First-principles data

With a collision-limit estimate on ωB97M-V//PBE0-D3(BJ), we obtain for the gas-phase reaction SnF3Cl → SnF2Cl + F (remark: not checked against measurements) a log10 of an upper bound on the high-pressure rate constant in s⁻¹ at 200 °C of -31.6, a log10 of an upper bound on the high-pressure rate constant in s⁻¹ at 300 °C of -23.0 and a log10 of an upper bound on the high-pressure rate constant in s⁻¹ at 400 °C of -16.9.